Relaxed structures from a DFT study of these cases:
- an O vacancy with added 2 H near the interface of amorphous ZrO2 on amorphous SiO2
- an O vacancy near the interface of amorphous ZrO2 on amorphous SiO2

They can include metastable forms and reference structures, such as a clean host or a free molecule. Learned potentials proposed many of the starting structures, and made any amorphous part.

A periodic cell (H2O149Si35Zr40, charge -2), relaxed in r2SCAN:
226
Lattice="11 0 0 0 11 0 0 0 24.5741" pbc="T T T"
O 7.058 3.677 0.096
Si 8.027 2.354 0.2
Zr 8.103 7.356 0.185
Zr 3.32 10.784 0.187
O 1.309 3.243 0.536
O 0.774 8.723 0.527
O 7.05 1.222 0.884
Zr 4.362 7.62 0.914
O 9.359 2.772 1.054
O 1.629 0.313 1.21
Zr 10.653 4.62 1.178
O 6.294 8.006 1.284
O 8.793 5.746 1.357
Zr 10.818 10.384 1.382
O 9.056 8.699 1.489
Zr 7.298 10.078 1.536
O 3.975 0.899 1.835
O 3.42 9.267 1.886
O 9.049 0.161 2.043
Zr 2.236 2.132 2.136
O 0.635 5.912 2.334
O 4.151 3.354 2.497
O 3.438 6.71 2.467
Zr 5.674 1.958 2.682
O 0.23 1.477 2.949
O 7.415 2.974 2.905
O 5.846 10.816 2.921
O 0.261 9.165 3.041
Zr 7.864 4.967 3.079
Zr 9.307 1.926 3.181
O 9.84 4.134 3.219
Zr 1.677 7.646 3.292
O 7.608 9.235 3.411
O 1.587 3.549 3.453
O 5.929 5.508 3.454
Zr 3.729 10.457 3.522
Zr 9.409 8.35 3.62
Zr 3.974 5.063 3.679
O 2.601 1.056 3.968
O 8.308 6.666 4.158
Zr 0.346 5.049 4.43
O 8.261 0.644 4.465
O 2.798 8.785 4.508
O 5.484 1.724 4.648
O 2.232 6.007 4.644
O 10.97 7.141 4.575
Zr 6.702 10.224 4.928
Zr 1.179 2.067 5.086
O 4.707 10.258 5.236
O 10.031 2.421 5.251
O 3.89 3.871 5.335
O 7.589 4.415 5.266
O 6.188 8.271 5.434
O 9.353 9.078 5.531
O 4.593 6.273 5.63
Zr 6.655 6.309 5.561
O 0.343 0.212 5.651
O 1.287 3.949 5.907
O 10.108 5.296 6.109
Zr 9.303 0.373 6.199
Zr 4.215 8.399 6.218
Zr 4.544 2.229 6.378
Zr 8.883 3.674 6.598
Zr 9.94 7.294 6.616
O 2.492 1.664 6.667
Zr 2.843 5.199 6.681
O 7.393 10.634 6.815
O 7.958 6.809 7.067
O 0.726 8.151 7.225
O 2.998 9.829 7.178
Zr 1.067 10.146 7.17
O 8.463 1.828 7.294
O 4.956 0.612 7.57
O 6.07 2.896 7.634
O 3.233 7.053 7.573
O 10.078 10.454 7.891
O 3.541 3.698 7.984
O 5.146 8.806 7.975
O 1.364 5.439 8.12
O 0.11 2.882 8.218
Zr 6.832 0.945 8.35
O 8.906 4.252 8.52
O 5.665 5.76 8.499
Zr 1.934 2.285 8.621
O 10.012 6.716 8.676
O 1.464 0.246 8.83
Zr 1.7 7.329 9.026
Zr 3.887 10.486 8.975
Zr 7.877 6.061 9.092
Zr 5.259 3.933 9.324
Zr 10.81 4.644 9.31
Zr 4.868 7.45 9.421
O 3.578 1.493 9.647
O 3.108 8.714 9.649
O 5.979 10.525 9.725
O 8.476 0.972 9.803
O 0.36 8.801 9.853
Zr 10.238 10.616 9.901
O 6.865 7.676 9.978
O 6.087 2.172 10.185
O 3.355 6.196 10.174
O 7.02 4.544 10.339
O 1.493 3.528 10.442
H 9.213 5.748 10.574
O 0.83 6.122 10.598
Zr 8.063 2.806 10.727
Zr 10.147 7.452 10.834
O 8.97 9.237 10.769
O 9.927 3.546 10.975
O 4.105 3.818 11.11
Zr 6.948 9.419 11.065
O 0.053 0.819 11.192
O 5.005 8.411 11.46
O 3.813 10.719 11.492
Zr 4.266 1.782 11.562
Zr 2.526 5.107 11.59
Zr 0.343 2.565 11.997
H 8.713 6.511 12.379
Si 4.079 9.392 12.354
O 7.289 10.827 12.44
O 2.459 2.015 12.572
O 7.992 2.349 12.63
O 0.008 7.63 12.656
O 5.51 1.675 13.096
O 2.798 8.723 13.109
O 0.892 4.358 13.171
O 7.13 8.176 13.206
Si 7.043 1.185 13.251
O 3.386 5.885 13.268
O 5.056 9.768 13.645
Si 8.235 7.07 13.662
O 0.333 1.855 13.913
Si 1.884 1.488 14.02
Si 10.919 7.577 14.238
O 2.092 10.926 14.203
Si 6.027 8.698 14.341
O 9.538 4.184 14.487
O 7.574 5.873 14.518
Si 2.219 9.37 14.486
Si 0.147 4.587 14.608
Si 4.228 6.037 14.614
O 9.334 7.806 14.583
O 5.235 7.335 14.666
O 7.418 0.951 14.815
O 5.013 4.624 14.873
O 0.331 6.169 14.902
O 0.81 8.735 14.915
O 2.753 2.256 15.127
Si 8.327 4.744 15.417
O 6.928 9.412 15.499
O 3.217 9.214 15.757
O 7.157 3.787 16.036
O 0.619 3.876 15.995
O 3.387 6.258 16.01
Si 7.595 10.854 15.957
Si 5.536 3.906 16.23
O 9.146 10.864 16.472
Si 3.32 2.012 16.608
O 4.878 2.451 16.551
O 9.106 5.407 16.665
O 3.005 0.502 17.062
O 0.22 1.438 17.05
Si 3.281 9.928 17.198
O 6.804 0.306 17.29
Si 0.805 2.956 17.298
Si 4.137 6.197 17.446
O 5.008 4.817 17.49
O 2.403 2.913 17.602
Si 9.928 0.656 17.659
O 5.253 7.351 17.672
O 4.731 9.858 17.825
Si 8.9 5.73 18.219
O 2.336 9.108 18.22
O 9.063 1.822 18.425
O 7.598 6.604 18.396
Si 6.097 10.396 18.396
O 0.066 3.49 18.648
O 3.043 6.498 18.605
O 10.172 6.557 18.747
Si 6.395 7.537 18.8
O 6.938 9.061 18.769
O 10.309 10.595 18.826
O 8.637 4.364 19.036
Si 9.609 3.106 19.267
Si 2.57 7.908 19.291
O 5.874 0.267 19.722
O 1.173 7.66 19.995
Si 10.64 7.246 20.125
O 5.883 7.107 20.275
Si 9.818 10.212 20.329
O 3.64 8.392 20.424
O 9.805 8.6 20.452
O 8.328 10.76 20.621
Si 6.931 0.511 20.91
O 9.618 2.838 20.874
O 7.139 2.097 21.027
O 10.47 6.158 21.313
Si 4.716 7.548 21.313
O 10.817 10.916 21.386
Si 8.315 2.847 21.85
O 3.931 6.262 21.891
O 7.794 4.326 22.226
O 6.27 10.954 22.261
O 5.427 8.467 22.459
Si 0.379 0.332 22.843
O 0.95 1.868 22.794
O 1.063 7.49 22.806
O 2.602 4.097 22.929
O 5.207 4.23 22.904
Si 10.706 6.552 22.877
Si 3.868 5.137 23.079
O 1.669 10.267 23.105
O 8.531 2.036 23.242
Si 6.152 9.697 23.248
Si 6.693 4.636 23.396
O 9.47 7.437 23.362
Si 2.008 2.767 23.669
Si 1.584 8.683 23.734
O 6.77 6.169 23.809
O 10.859 5.301 23.884
O 3.179 8.632 24.027
O 7.546 9.336 23.977
O 10.398 0.036 24.06
O 3.181 1.727 24.082
O 3.894 5.931 24.475
O 5.279 10.167 24.542

A periodic cell (H2O149Si35Zr40, charge -1, net moment 1 μB), relaxed in r2SCAN:
226
Lattice="11 0 0 0 11 0 0 0 24.5741" pbc="T T T"
O 7.045 3.692 0.1
Si 8.012 2.372 0.211
Zr 8.077 7.366 0.158
Zr 3.297 10.78 0.23
O 1.251 3.279 0.546
O 0.764 8.707 0.511
O 7.046 1.245 0.925
Zr 4.345 7.613 0.925
O 9.334 2.801 1.081
Zr 10.638 4.648 1.186
O 1.601 0.301 1.261
O 6.272 8.001 1.276
Zr 10.795 10.352 1.341
O 8.748 5.783 1.405
O 9.043 8.712 1.468
Zr 7.282 10.088 1.532
O 3.975 0.89 1.869
O 3.385 9.265 1.922
O 9.055 0.161 2.038
Zr 2.245 2.154 2.11
O 0.62 5.948 2.338
O 4.168 3.358 2.498
O 3.44 6.708 2.494
Zr 5.676 1.963 2.728
O 0.235 1.572 2.98
O 7.407 3.004 2.974
O 0.237 9.164 3.027
O 5.836 10.811 2.953
Zr 7.863 4.997 3.119
Zr 9.292 1.932 3.17
O 9.826 4.171 3.244
Zr 1.675 7.682 3.292
O 1.642 3.607 3.435
O 7.569 9.193 3.382
Zr 3.722 10.477 3.545
O 5.931 5.471 3.567
Zr 9.377 8.328 3.577
Zr 3.944 5.047 3.693
O 2.593 1.073 3.969
O 8.3 6.654 4.236
O 8.229 0.629 4.437
Zr 0.354 5.077 4.419
O 10.953 7.169 4.563
O 2.762 8.814 4.553
O 5.435 1.726 4.683
O 2.216 6.031 4.662
Zr 6.694 10.179 4.928
Zr 1.156 2.073 5.048
O 10.011 2.414 5.246
O 4.694 10.251 5.275
O 3.87 3.866 5.359
O 7.597 4.423 5.437
O 6.163 8.233 5.468
O 9.279 9.086 5.473
O 0.297 0.222 5.62
O 4.538 6.285 5.644
Zr 6.597 6.266 5.663
O 1.27 3.941 5.891
O 10.146 5.346 6.12
Zr 9.25 0.38 6.176
Zr 4.18 8.409 6.229
Zr 4.502 2.214 6.428
Zr 9.001 3.679 6.637
Zr 9.923 7.338 6.562
O 2.424 1.616 6.692
Zr 2.821 5.191 6.676
O 7.34 10.675 6.801
O 7.984 6.829 7.099
O 0.7 8.201 7.156
Zr 1.019 10.231 7.17
O 8.44 1.853 7.288
O 2.936 9.799 7.343
O 4.93 0.596 7.627
O 3.233 7.047 7.576
O 5.996 2.915 7.677
O 9.978 10.361 7.822
O 3.493 3.677 7.998
O 5.146 8.787 7.988
O 1.343 5.481 8.098
O 0.057 3.019 8.165
O 5.816 5.777 8.299
Zr 6.812 1.004 8.355
Zr 1.869 2.293 8.625
O 8.851 4.303 8.563
O 10.042 6.763 8.685
O 1.107 0.388 8.817
Zr 1.654 7.412 8.893
Zr 7.928 6.132 9.099
Zr 3.993 10.396 9.057
Zr 10.824 4.692 9.339
Zr 5.187 4.047 9.364
Zr 4.899 7.38 9.403
O 3.436 1.362 9.64
O 3.15 8.562 9.721
O 6.039 10.507 9.748
O 8.459 1.063 9.788
O 0.385 8.883 9.805
Zr 10.196 10.704 9.841
O 6.89 7.674 9.931
O 3.709 5.843 10.066
O 6.02 2.223 10.171
O 6.959 4.636 10.344
O 1.455 3.543 10.423
H 9.334 5.785 10.6
O 0.991 6.207 10.558
Zr 8.011 2.884 10.729
O 8.995 9.258 10.758
Zr 10.248 7.539 10.854
O 9.902 3.563 10.978
Zr 6.998 9.399 11.115
O 10.961 0.817 11.241
O 4.065 3.695 11.179
O 5.06 8.332 11.443
O 3.836 10.61 11.431
Zr 4.243 1.702 11.539
Zr 2.585 5.071 11.568
Zr 0.311 2.559 12.017
Si 4.113 9.306 12.33
H 8.797 6.514 12.401
O 7.346 10.855 12.41
O 2.42 1.933 12.529
O 7.912 2.407 12.623
O 0.063 7.664 12.674
O 5.471 1.59 13.079
O 2.843 8.673 13.122
Si 7.028 1.189 13.242
O 0.936 4.337 13.161
O 3.429 5.88 13.216
O 7.193 8.175 13.203
O 5.114 9.736 13.581
Si 8.291 7.062 13.676
O 0.327 1.845 13.922
Si 1.875 1.446 14.004
O 2.081 10.883 14.179
Si 10.968 7.568 14.262
Si 6.065 8.681 14.33
O 9.567 4.173 14.465
O 7.612 5.872 14.52
Si 2.27 9.34 14.495
Si 0.179 4.562 14.601
Si 4.26 6.023 14.579
O 5.272 7.316 14.626
O 9.384 7.803 14.6
O 7.415 0.946 14.799
O 5.034 4.607 14.831
O 0.367 6.143 14.884
O 0.879 8.692 14.96
O 2.763 2.221 15.09
Si 8.355 4.723 15.407
O 6.943 9.408 15.488
O 3.301 9.221 15.741
O 7.173 3.767 16.003
O 0.636 3.856 15.989
O 3.41 6.255 15.965
Si 7.599 10.857 15.951
Si 5.552 3.893 16.196
O 4.888 2.441 16.512
O 9.147 10.875 16.465
Si 3.332 1.996 16.578
O 9.13 5.368 16.665
O 3.02 0.488 17.038
O 0.231 1.425 17.051
Si 3.305 9.919 17.197
O 6.793 0.299 17.277
Si 0.821 2.94 17.298
O 5.024 4.813 17.447
Si 4.15 6.191 17.411
O 2.422 2.897 17.577
Si 9.935 0.65 17.66
O 5.257 7.352 17.65
O 4.728 9.855 17.881
Si 8.899 5.71 18.215
O 2.334 9.082 18.18
O 9.078 1.813 18.439
O 7.583 6.569 18.367
Si 6.116 10.386 18.402
O 0.085 3.478 18.649
O 3.049 6.479 18.566
O 10.157 6.557 18.742
O 6.964 9.047 18.746
Si 6.401 7.528 18.781
O 10.307 10.577 18.818
O 8.652 4.352 19.047
Si 9.629 3.098 19.277
Si 2.571 7.886 19.258
O 5.913 0.258 19.728
O 1.181 7.628 19.97
Si 10.644 7.236 20.116
O 5.888 7.115 20.263
Si 9.836 10.205 20.329
O 3.633 8.376 20.398
O 9.827 8.596 20.462
O 8.354 10.752 20.656
Si 6.956 0.51 20.922
O 9.639 2.837 20.888
O 7.161 2.096 21.033
O 10.466 6.156 21.313
Si 4.715 7.553 21.296
O 10.858 10.916 21.366
Si 8.331 2.848 21.857
O 3.936 6.272 21.898
O 7.8 4.326 22.23
O 6.273 10.974 22.274
O 5.409 8.488 22.445
Si 0.397 0.34 22.826
O 0.97 1.875 22.795
O 1.059 7.5 22.789
O 2.594 4.109 22.948
O 5.201 4.228 22.899
Si 10.691 6.575 22.869
Si 3.869 5.143 23.079
O 1.687 10.279 23.121
Si 6.127 9.712 23.246
O 8.533 2.047 23.262
Si 6.688 4.634 23.385
O 9.458 7.467 23.351
Si 1.982 2.797 23.695
Si 1.587 8.683 23.723
O 6.765 6.171 23.787
O 10.825 5.34 23.906
O 10.402 0.039 24.033
O 3.174 8.632 24.049
O 7.517 9.346 23.988
O 3.131 1.778 24.22
O 3.899 5.929 24.483
O 5.258 10.187 24.547

A periodic cell (H2O149Si35Zr40, charge +2), relaxed in r2SCAN:
226
Lattice="11 0 0 0 11 0 0 0 24.5741" pbc="T T T"
Si 7.995 2.389 0.211
O 7.051 3.74 0.157
Zr 3.246 10.761 0.254
O 0.726 8.676 0.429
O 1.221 3.272 0.54
Zr 4.332 7.581 0.906
O 7.031 1.274 0.96
O 9.311 2.826 1.087
Zr 10.676 4.675 1.117
O 6.251 8.001 1.219
Zr 10.755 10.306 1.224
O 1.55 0.29 1.323
O 8.786 5.856 1.268
O 9.023 8.726 1.363
Zr 7.252 10.091 1.486
O 3.947 0.857 1.907
O 9.067 0.161 2.028
O 3.313 9.212 1.978
Zr 2.245 2.165 2.096
O 0.613 5.974 2.329
O 4.178 3.33 2.492
O 3.459 6.661 2.524
Zr 5.677 1.938 2.71
Zr 7.848 4.997 2.843
O 0.203 9.117 2.945
O 0.241 1.718 3.046
O 7.399 3.011 3.024
O 5.835 10.784 2.959
Zr 9.261 1.932 3.159
O 9.774 4.216 3.205
Zr 1.709 7.707 3.252
O 7.552 9.134 3.304
O 1.725 3.684 3.434
Zr 9.352 8.271 3.404
O 5.947 5.353 3.605
Zr 3.714 10.466 3.562
Zr 3.877 4.992 3.702
O 2.615 1.094 4.045
O 8.268 6.538 4.131
O 8.22 0.62 4.441
Zr 0.303 5.092 4.38
O 10.913 7.187 4.512
O 2.72 8.815 4.601
O 5.413 1.685 4.673
O 2.166 6.039 4.701
Zr 6.742 10.103 4.894
Zr 1.102 2.09 5.007
O 9.909 2.435 5.321
O 9.181 9.061 5.348
O 4.722 10.182 5.279
O 3.761 3.8 5.419
O 0.215 0.242 5.509
Zr 6.594 6.164 5.527
O 6.208 8.172 5.502
O 4.522 6.224 5.598
O 1.167 3.928 5.903
O 7.479 4.37 5.854
O 10.084 5.377 6.083
Zr 9.194 0.485 6.218
Zr 4.227 8.335 6.212
Zr 4.408 2.079 6.342
Zr 9.907 7.433 6.337
Zr 2.736 5.153 6.658
O 2.271 1.49 6.778
Zr 9.041 3.703 6.772
O 7.343 10.7 6.779
O 8.096 6.873 7.142
Zr 1.106 10.418 7.075
O 0.476 8.326 7.236
O 2.826 9.5 7.42
O 8.434 1.877 7.518
O 4.816 0.482 7.629
O 5.746 2.831 7.642
O 3.333 6.922 7.635
O 10.194 10.576 7.833
O 1.118 5.724 7.998
O 5.159 8.759 7.978
O 3.308 3.725 8.118
O 0.11 3.104 8.295
O 5.854 5.738 8.318
Zr 6.704 0.907 8.392
Zr 1.73 7.577 8.731
Zr 1.879 2.279 8.778
O 8.82 4.36 8.783
O 1.445 0.259 8.946
Zr 7.798 6.231 9.035
Zr 3.843 10.427 9.108
Zr 5.137 3.988 9.338
Zr 10.935 4.774 9.436
Zr 4.924 7.408 9.406
O 8.283 0.01 9.62
O 9.758 6.617 9.653
O 3.595 1.497 9.768
O 3.239 8.521 9.775
O 0.596 8.935 9.937
O 5.778 10.544 9.875
Zr 10.344 10.668 9.858
O 6.477 2.383 9.98
O 6.935 7.801 9.991
O 3.889 5.751 10.111
O 1.449 3.625 10.546
O 6.854 4.941 10.549
O 1.226 6.308 10.535
Zr 8.021 3.406 10.785
O 10.671 1.319 10.87
Zr 7.38 9.726 10.904
O 9.396 9.25 11.14
O 9.928 4.125 11.206
Zr 10.677 7.673 11.172
O 4.112 3.61 11.258
O 3.667 10.528 11.503
Zr 2.716 5.096 11.588
O 4.769 8.024 11.684
Zr 4.035 1.636 11.765
Zr 0.153 2.769 12.148
H 8.978 6.629 12.236
H 4.557 7.2 12.194
O 7.453 10.962 12.396
Si 4.04 9.307 12.471
O 2.215 1.85 12.639
O 8.035 2.525 12.557
O 0.454 7.402 12.949
O 5.562 1.673 12.981
O 7.314 8.244 13.038
O 3.619 6.062 13.141
Si 7.134 1.323 13.196
O 1.006 4.348 13.352
O 2.853 8.705 13.369
Si 8.371 7.099 13.518
O 5.216 9.812 13.485
O 0.097 1.89 13.953
Si 1.591 1.318 14.094
O 1.505 10.732 14.064
O 7.659 5.845 14.22
Si 6.239 8.785 14.198
Si 0.065 7.428 14.513
O 5.435 7.436 14.55
O 9.464 7.75 14.502
O 9.588 4.212 14.564
Si 4.392 6.176 14.573
Si 2.13 9.386 14.657
O 7.495 1.082 14.753
Si 0.197 4.506 14.787
O 5.051 4.707 14.762
O 2.627 1.805 15.206
O 0.382 6.044 15.233
Si 8.302 4.835 15.345
O 0.916 8.548 15.275
O 7.131 9.506 15.322
O 3.24 9.637 15.777
O 7.159 3.828 15.898
Si 7.7 10.953 15.876
O 3.59 6.469 15.964
O 0.574 3.685 16.11
Si 5.545 3.92 16.101
O 4.898 2.45 16.256
O 9.239 10.946 16.396
Si 3.408 1.959 16.624
O 8.818 5.704 16.601
O 6.816 0.275 17.183
O 0.413 1.278 17.171
Si 3.422 10.011 17.335
Si 0.926 2.825 17.422
O 4.964 4.737 17.386
Si 4.34 6.244 17.409
O 3.37 0.6 17.465
O 2.534 2.958 17.544
O 5.669 7.142 17.6
Si 10.037 0.556 17.677
O 4.885 9.591 17.795
Si 8.955 5.703 18.208
O 2.403 9.188 18.265
Si 6.231 10.285 18.303
O 9.197 1.693 18.492
O 10.329 6.432 18.628
O 3.303 6.651 18.573
O 7.18 9.014 18.643
O 0.243 3.315 18.803
O 8.796 4.213 18.778
O 10.295 10.399 18.772
O 7.812 6.514 18.947
Si 6.595 7.514 18.873
Si 9.719 3.012 19.287
Si 2.647 7.959 19.3
O 5.977 0.14 19.634
O 1.248 7.553 19.901
Si 10.719 7.142 20.024
O 5.858 7.314 20.295
Si 9.846 10.085 20.3
O 9.878 8.476 20.428
O 3.571 8.459 20.548
O 8.376 10.641 20.694
Si 6.971 0.421 20.861
O 9.611 2.862 20.905
O 7.174 2.01 20.977
O 10.543 6.068 21.238
O 10.887 10.847 21.302
Si 4.684 7.599 21.355
Si 8.281 2.809 21.832
O 3.967 6.25 21.896
O 7.726 4.276 22.214
O 6.202 10.941 22.198
O 5.361 8.453 22.58
Si 0.406 0.322 22.748
O 1.092 7.496 22.711
O 0.981 1.857 22.758
Si 10.738 6.549 22.771
O 2.573 4.096 22.947
O 5.164 4.178 22.958
Si 3.849 5.126 23.072
O 1.702 10.282 23.109
O 9.477 7.429 23.233
Si 6.069 9.751 23.244
O 8.466 2.036 23.267
Si 6.654 4.613 23.386
Si 1.959 2.784 23.681
Si 1.589 8.672 23.663
O 6.739 6.16 23.755
O 10.881 5.355 23.862
O 10.396 0.042 23.956
O 7.491 9.409 23.959
O 3.159 8.64 24.079
O 3.079 1.776 24.3
O 3.861 5.92 24.482
Zr 8.059 7.419 24.553
O 5.239 10.261 24.566

A periodic cell (H2O149Si35Zr40, charge +2), relaxed in r2SCAN:
226
Lattice="11 0 0 0 11 0 0 0 24.5741" pbc="T T T"
Zr 8.069 7.379 0.049
O 7.068 3.698 0.132
Si 8.027 2.368 0.2
Zr 3.278 10.752 0.242
O 0.769 8.657 0.46
O 1.232 3.272 0.55
O 7.065 1.244 0.943
Zr 4.36 7.576 0.907
O 9.349 2.799 1.075
Zr 10.658 4.665 1.128
O 6.279 8.006 1.246
Zr 10.789 10.294 1.237
O 1.579 0.273 1.302
O 8.764 5.81 1.344
O 9.051 8.706 1.397
Zr 7.281 10.078 1.496
O 3.967 0.85 1.891
O 9.098 0.143 2.027
O 3.338 9.208 1.96
Zr 2.261 2.147 2.089
O 0.627 5.957 2.326
O 4.202 3.323 2.471
O 3.463 6.671 2.504
Zr 5.699 1.93 2.682
O 5.839 10.782 2.942
O 0.282 1.669 3.036
O 7.42 2.992 2.977
Zr 7.866 4.978 2.99
O 0.242 9.135 2.972
Zr 9.311 1.921 3.131
O 9.821 4.184 3.222
Zr 1.722 7.695 3.243
O 7.586 9.169 3.343
O 1.767 3.665 3.44
Zr 9.387 8.301 3.439
O 5.928 5.441 3.549
Zr 3.709 10.459 3.55
Zr 3.884 4.984 3.66
O 2.626 1.085 4.006
O 8.307 6.621 4.177
O 8.238 0.617 4.422
Zr 0.364 5.075 4.371
O 10.936 7.17 4.529
O 2.732 8.799 4.595
O 5.46 1.691 4.664
O 2.206 6.031 4.671
Zr 6.711 10.161 4.883
Zr 1.158 2.064 5.039
O 10.001 2.386 5.248
O 4.704 10.218 5.272
O 3.885 3.88 5.409
O 9.289 9.081 5.393
O 7.54 4.393 5.468
Zr 6.57 6.25 5.489
O 6.195 8.231 5.486
O 0.321 0.209 5.675
O 4.531 6.298 5.656
O 1.246 3.929 5.9
Zr 9.255 0.401 6.15
O 10.143 5.338 6.083
Zr 4.197 8.387 6.233
Zr 4.494 2.161 6.342
Zr 9.865 7.357 6.354
Zr 8.982 3.679 6.573
O 2.451 1.639 6.712
Zr 2.774 5.19 6.669
O 7.354 10.651 6.781
O 8.004 6.727 7.079
Zr 0.97 10.103 7.177
O 8.421 1.853 7.278
O 0.489 8.075 7.337
O 2.901 9.743 7.35
O 4.919 0.556 7.612
O 3.176 7.032 7.585
O 5.947 2.858 7.675
O 9.956 10.373 7.852
O 5.133 8.725 8.033
O 3.413 3.731 8.068
O 1.216 5.515 8.145
Zr 6.814 0.94 8.308
O 0.051 2.956 8.25
O 5.659 5.745 8.419
O 8.825 4.275 8.537
Zr 1.875 2.243 8.616
O 1.161 0.297 8.809
Zr 7.692 6.005 8.991
Zr 1.749 7.345 9.017
Zr 3.966 10.432 9.044
Zr 5.142 3.894 9.315
Zr 10.79 4.633 9.36
Zr 4.874 7.42 9.505
O 9.63 6.502 9.555
O 3.462 1.419 9.68
O 6.045 10.455 9.723
O 8.463 1.022 9.773
O 3.176 8.646 9.77
Zr 10.209 10.778 9.824
O 0.455 8.867 9.896
O 6.941 7.571 10.024
O 6.023 2.175 10.205
O 3.425 6.079 10.168
O 6.929 4.564 10.314
O 1.391 3.579 10.491
Zr 8.011 2.849 10.7
O 0.911 6.195 10.659
O 9.073 9.294 10.843
Zr 10.388 7.696 11.034
O 10.947 1.012 11.146
O 9.816 3.793 11.069
Zr 7.038 9.418 11.102
O 4.041 3.775 11.155
O 5.098 8.391 11.503
O 3.86 10.678 11.514
Zr 4.215 1.75 11.614
Zr 2.472 5.012 11.565
Zr 0.191 2.663 12.119
H 8.858 6.602 12.332
Si 4.18 9.385 12.401
O 7.279 10.86 12.402
O 2.379 2.032 12.557
O 8.01 2.358 12.591
O 0.238 7.626 12.806
O 5.514 1.69 13.09
O 1.02 4.401 13.243
H 3.157 7.096 13.22
O 7.225 8.195 13.201
O 2.905 8.656 13.167
Si 7.054 1.212 13.254
O 3.446 6.143 13.362
Si 8.316 7.068 13.644
O 5.152 9.775 13.67
Si 1.851 1.459 14.014
O 0.3 1.874 13.964
O 2.016 10.872 14.017
O 7.656 5.815 14.384
Si 0.011 7.561 14.391
Si 6.164 8.747 14.384
O 9.65 4.189 14.471
Si 2.254 9.392 14.521
O 9.409 7.775 14.586
Si 0.245 4.585 14.704
O 5.388 7.378 14.748
O 7.46 0.973 14.795
O 5.021 4.643 14.837
Si 4.368 6.115 14.759
O 0.435 6.159 15.027
O 0.892 8.729 15.044
O 2.776 2.12 15.129
Si 8.388 4.726 15.369
O 7.1 9.452 15.486
O 3.314 9.317 15.712
O 7.199 3.769 15.93
Si 7.745 10.906 15.956
O 0.694 3.846 16.056
O 3.486 6.323 16.097
Si 5.59 3.88 16.188
O 9.313 10.949 16.373
O 4.946 2.419 16.454
Si 3.396 1.971 16.615
O 9.099 5.441 16.617
O 0.38 1.416 17.106
O 3.102 0.493 17.162
Si 3.428 9.924 17.208
O 7.015 0.306 17.33
Si 0.929 2.938 17.375
O 5.089 4.781 17.456
O 2.538 2.939 17.59
Si 4.214 6.156 17.556
O 4.941 9.846 17.639
Si 10.046 0.655 17.652
O 5.302 7.316 17.814
Si 8.961 5.719 18.199
O 2.531 9.035 18.196
O 9.194 1.818 18.427
Si 6.236 10.372 18.374
O 7.649 6.553 18.46
O 0.203 3.465 18.726
O 3.091 6.406 18.689
O 10.244 6.563 18.674
O 7.039 9.033 18.804
O 10.323 10.53 18.781
Si 6.486 7.518 18.899
O 8.755 4.339 18.995
Si 9.718 3.093 19.293
Si 2.647 7.863 19.314
O 5.92 0.234 19.686
O 1.209 7.706 19.952
Si 10.685 7.248 20.065
Si 9.843 10.183 20.296
O 5.991 7.119 20.389
O 9.822 8.573 20.432
O 3.7 8.353 20.456
O 8.373 10.758 20.643
Si 6.958 0.497 20.889
O 9.656 2.832 20.902
O 7.165 2.083 21.012
O 10.514 6.144 21.249
O 10.893 10.888 21.317
Si 4.764 7.527 21.366
Si 8.33 2.829 21.843
O 3.973 6.239 21.933
O 7.801 4.304 22.237
O 6.252 10.957 22.233
O 5.406 8.459 22.546
O 1.098 7.48 22.739
Si 0.421 0.321 22.771
O 0.995 1.854 22.779
Si 10.725 6.562 22.801
O 5.202 4.17 22.937
O 2.598 4.087 22.962
Si 3.881 5.102 23.098
O 1.712 10.266 23.113
Si 6.114 9.738 23.249
O 8.519 2.027 23.257
O 9.482 7.447 23.288
Si 6.689 4.604 23.387
Si 1.973 2.783 23.699
Si 1.612 8.657 23.681
O 6.75 6.149 23.776
O 10.853 5.339 23.861
O 10.41 0.021 23.97
O 7.522 9.381 23.978
O 3.19 8.621 24.063
O 3.099 1.775 24.303
O 3.905 5.889 24.509
O 5.263 10.233 24.562
